Computed values

DFT-HSE06 run on Ag4C2SO5 (space group No. 6) (remark: doubtful: it includes the strain energy of another functional's geometry) finished: energy of mixing from Ag2CO3 and Ag2CS3 in the P21/m structure = -1.430 meV/atom